Computed values

* bare W(110) surface, AlCl3 adsorbed, 1.13 nm² cell: r²SCAN+rVV10 Δμ per cell on adsorption (positive for positive end outward) -0.19 e Å, adsorption-induced change in work function, ΔW 0.30 eV, adsorption-energy ZPE correction 0.01 eV, entropy change upon adsorption within the harmonic approximation, T = 250 °C, p = 1 bar -161 J/(mol K)
* bare Mo(110) surface, trimethylgallium adsorbed, 1.12 nm² cell: r²SCAN+rVV10 (remark: a lower, reacted state exists) Δμ per cell on adsorption (positive for positive end outward) 0.39 e Å, adsorption-induced change in work function, ΔW -0.66 eV, adsorption-energy ZPE correction -0.02 eV, entropy change upon adsorption within the harmonic approximation, T = 250 °C, p = 1 bar -213 J/(mol K)
* TiN(111) with θ(O) = 1 at the next N sites and θ(H) = 1/3 on top of the O, bis(dimethylamino)dimethylsilane adsorbed, 0.93 nm² cell: r²SCAN+rVV10 Δμ per cell on adsorption (positive for positive end outward) 0.32 e Å, adsorption-induced change in work function, ΔW -0.64 eV, adsorption-energy ZPE correction 0.02 eV, entropy change upon adsorption within the harmonic approximation, T = 250 °C, p = 1 bar -205 J/(mol K)
* 2×1-reconstructed Si(100) with both atoms of each dimer terminated by one H apiece, (cyclopentadienyl)trimethoxohafnium adsorbed, 1.18 nm² cell: r²SCAN+rVV10 Δμ per cell on adsorption (positive for positive end outward) 0.11 e Å, adsorption-energy ZPE correction 0.02 eV, entropy change upon adsorption within the harmonic approximation, T = 250 °C, p = 1 bar -219 J/(mol K)
* a-HfO2 with a surface OH coverage of 6.7 per nm², butanal adsorbed, 1.19 nm² cell: r²SCAN+rVV10 (remark: one patch of a glass that a learned potential made) Δμ per cell on adsorption (positive for positive end outward) 0.19 e Å, adsorption-energy ZPE correction 0.05 eV, entropy change upon adsorption within the harmonic approximation, T = 250 °C, p = 1 bar -183 J/(mol K)
* a-Al2O3 with a surface OH coverage of 7.2 per nm², trimethoxy(phenyl)silane adsorbed, 2.22 nm² cell: r²SCAN+rVV10 (remark: one patch of a glass that a learned potential made; the slab has a lower form) Δμ per cell on adsorption (positive for positive end outward) 0.55 e Å, adsorption-energy ZPE correction 0.09 eV, entropy change upon adsorption within the harmonic approximation, T = 250 °C, p = 1 bar -248 J/(mol K)
* a-SiO2 with a surface OH coverage of 4.1 per nm², MoCl5 adsorbed, 1.45 nm² cell: r²SCAN+rVV10 (remark: one patch of a glass that a learned potential made; the slab has a lower form) Δμ per cell on adsorption (positive for positive end outward) -0.06 e Å, adsorption-energy ZPE correction 0.01 eV, entropy change upon adsorption within the harmonic approximation, T = 250 °C, p = 1 bar -191 J/(mol K)
* beta-Si3N4 (0001) with 6.0 OH and 6.0 NH groups per nm², H2 adsorbed on a full inhibitor layer of (dimethylamino)trimethylsilane (bound by SiMe3(NMe2) + H* → SiC3H9* + C2H7N; 2.0 per nm²), 1.50 nm² cell: r²SCAN+rVV10 (remark: the slab has a lower form) Δμ per cell on adsorption (positive for positive end outward) -0.01 e Å, adsorption-energy ZPE correction 0.02 eV, entropy change upon adsorption within the harmonic approximation, T = 250 °C, p = 1 bar -50 J/(mol K)